First-principles data

Compound  Symmetry  Theory  Band center of the strongest IR absorption [cm^-1]  Intensity of the strongest infrared line [km/mol]  Infrared intensity sum [km/mol]  Highest infrared-active longitudinal optical mode frequency [cm^-1]
HfSnO$_{4}$  I4$_{1}$md, No. 109  r2SCAN  375  1961  6051  733
CuAu-ordered CuInTe2  P-4m2  r2SCAN+rVV10 and r2SCAN  162  279  402  192